When Mo(CO)6 adsorbed on amorphous SiO2 with 4.1 OH per nm² (coverage 0.69 per nm², intact) is calculated with r²SCAN+rVV10 (remark: one small patch, and a learned potential made the glass; the surface is metastable, as it has a lower form), the smallest H-acceptor separation among surface-donated O-H···O hydrogen bonds is 1.90 Å, the largest change in molybdenum-carbon bond length on adsorption is -0.056 Å and the largest change in carbon-oxygen bond length on adsorption is 0.020 Å.
We ran r²SCAN+rVV10 on MeOH adsorbed on hydroxylated α-Al2O3(0001), with 15.3 bridging OH per nm² (coverage 0.73 per nm², intact) and found that its shortest H···O hydrogen-bond distance in O-H···O, adsorbate as donor is 1.65 Å, its largest change in oxygen-hydrogen bond length on adsorption is 0.033 Å, its largest change in carbon-oxygen bond length on adsorption is -0.004 Å and its largest change in carbon-hydrogen bond length on adsorption is 0.003 Å.
We ran r²SCAN+rVV10 on EtOH adsorbed on a free monolayer of h-BN (coverage 0.74 per nm², intact) and found that its closest H···N hydrogen-bonding contact, adsorbate O-H as donor is 2.38 Å.
We ran r²SCAN+rVV10 on Sn(NMe2)4 adsorbed on β-Si3N4(0001) with 6.0 NH2 and 6.0 NH per nm² (coverage 0.67 per nm², intact) and found that its smallest H-acceptor separation among surface-donated N-H···N hydrogen bonds is 2.15 Å, its largest change in tin-nitrogen bond length on adsorption is 0.018 Å and its largest change in carbon-hydrogen bond length on adsorption is 0.011 Å.